Simulation summary

| crystal | case | functional | remark | result |
|---|---|---|---|---|
| aqueous Ge(OH)3-OGe(OH)3 + Cl⁻ reaction (Ge–O cleavage, GeO2 cluster model) | 3 further explicit waters, etchant at 1 mol/L, associative path | PBE0-D3(BJ)/SMD//B3LYP-D4 | this method missed its lab check; the change with temperature is unreliable | log10 of the Eyring rate per bond in s⁻¹ (80 °C, 1 mol/L of etchant) 1.6 |
| Si–H bond-breaking reaction of Si(GeH3)2F–H, a cluster model for SiGe, with OH⁻(aq) | 3 further explicit waters, etchant at 1 mol/L, associative path | PBE0-D3(BJ)/SMD//B3LYP-D4 | this method missed its lab check; the change with temperature is unreliable | log10 of the Eyring rate per bond in s⁻¹ (80 °C, 1 mol/L of etchant) 5.2 |
| NH3-induced Si–O bond scission in Si(CH3)3–OSiH3 (low-k OSG cluster model) in water | 3 further explicit waters, etchant at 1 mol/L, associative path | r2SCAN-D4/SMD//B3LYP-D4 | this method missed its lab check; the change with temperature is unreliable | log10 of the Eyring rate per bond in s⁻¹ (80 °C, 1 mol/L of etchant) -4.5 |
| the aqueous cleavage of the Hf-O bond of Hf(OH)3-OSi(OH)3 (a cluster model of a silicate of Hf) by F⁻ | 3 further explicit waters, etchant at 1 mol/L, a path on which the metal first binds the new group | r2SCAN-D4/SMD//B3LYP-D4 | this method missed its lab check; the change with temperature is unreliable; the metal has fewer neighbors than in many solids, so may react far more easily than its film; the metal may hold too few waters; ωB97M-V's barriers on metals are below measured ones; forms with a further bridge, which can be much lower, were left out | log10 of the Eyring rate per bond in s⁻¹ (80 °C, 1 mol/L of etchant) 5.9 |
| titanium silicate model compound Si(OH)3-OTi(OH)3 undergoing Si–O cleavage by OH⁻ in aqueous medium | 3 further explicit waters, etchant at 1 mol/L, associative path | LC-ωPBE-D3(BJ)/SMD//B3LYP-D4 | this method missed its lab check; the change with temperature is unreliable; the metal has fewer neighbors than in many solids, so may react far more easily than its film; the metal may hold too few waters; forms with a further bridge, which can be much lower, were left out | log10 of the Eyring rate per bond in s⁻¹ (80 °C, 1 mol/L of etchant) 1.2 |
| aqueous cleavage of the Si-H bond of Si-H at a corner of a ten-atom cage cut from silicon and capped with H, as on a (111) face (a cluster model of silicon) by HF2⁻ | 3 further explicit waters, etchant at 1 mol/L, associative path | r2SCAN-D4/SMD//B3LYP-D4 | this method missed its lab check; the change with temperature is unreliable | log10 of the Eyring rate per bond in s⁻¹ (80 °C, 1 mol/L of etchant) -4.5 |
| the aqueous cleavage of the Si-Cl bond of SiH2(SiH3)-Cl (a cluster model of silicon after a halogen's etch) by OH⁻ | 3 further explicit waters, etchant at 1 mol/L, direct path with no adduct | LC-ωPBE-D3(BJ)/SMD//B3LYP-D4 | this method missed its lab check; the change with temperature is unreliable; rough, as its top isn't a saddle | log10 of the Eyring rate per bond in s⁻¹ (80 °C, 1 mol/L of etchant) 7.1 |
| aqueous cleavage of the Si-O bond of SiF3-OSi(CH3)3 (a cluster model of a silylated oxide or low-k film) by water (helped by H3PO4) | 3 further explicit waters, etchant at 1 mol/L, associative path | LC-ωPBE-D3(BJ)/SMD//B3LYP-D4 | this method missed its lab check; the change with temperature is unreliable | log10 of the Eyring rate per bond in s⁻¹ (80 °C, 1 mol/L of etchant) 2.4; log10 of the Eyring rate per bond in s⁻¹ (160 °C, 1 mol/L of etchant) 2.2 |
| the aqueous cleavage of the Si-Si bond of Si(OH)3-SiH3 (a cluster model of silicon) by water (helped by NH3) | 3 further explicit waters, etchant at 1 mol/L, associative path | ωB97M-V/C-PCM//B3LYP-D4 | this method missed its lab check; the change with temperature is unreliable | log10 of the Eyring rate per bond in s⁻¹ (80 °C, 1 mol/L of etchant) 1.2 |
| aqueous cleavage of the Si-O bond of Si(OH)2-O in the ring Si(OH)2O(SiH2O)2 (a cluster model of strained SiO2) by water (helped by H3PO4) | 3 further explicit waters, etchant at 1 mol/L, associative path | LC-ωPBE-D3(BJ)/SMD//B3LYP-D4 | this method missed its lab check; the change with temperature is unreliable | log10 of the Eyring rate per bond in s⁻¹ (80 °C, 1 mol/L of etchant) -0.6; log10 of the Eyring rate per bond in s⁻¹ (160 °C, 1 mol/L of etchant) -0.3 |
| the aqueous cleavage of the Si-Si bond of Si(OH)F2-SiH3 (a cluster model of silicon) by HF | 3 further explicit waters, etchant at 1 mol/L, associative path | LC-ωPBE-D3(BJ)/SMD//B3LYP-D4 | this method missed its lab check; the change with temperature is unreliable | log10 of the Eyring rate per bond in s⁻¹ (80 °C, 1 mol/L of etchant) -5.6 |
| aqueous-phase scission of the aluminum–nitrogen bond in Al(OH)2(H2O)-NHAl(OH)2(H2O) (a molecular model for AlN) by HCl | 3 further explicit waters, etchant at 1 mol/L, its parts already together, a path on which the metal first binds the new group | LC-ωPBE-D3(BJ)/SMD//B3LYP-D4 | this method missed its lab check; the change with temperature is unreliable; the metal has fewer neighbors than in many solids, so may react far more easily than its film; the metal may hold too few waters; ωB97M-V's barriers on metals are below measured ones; forms with a further bridge, which can be much lower, were left out | log10 of the Eyring rate per bond in s⁻¹ (80 °C, 1 mol/L of preassociated etchant) 4.8 |